monoclinic In4AlN3As2 (Cm) (-1% uniaxial strain along [010]) was studied in r2SCAN+D3(BJ), where its mean density of states in a window of roughly ±0.2 eV centred on EF equals 0.072 states/eV per atom.
orthorhombic TiNi5 (Cmmm) was studied in MN15-L, where its mean density of states in a window of roughly ±0.2 eV centred on EF equals 0.954 states/eV per atom.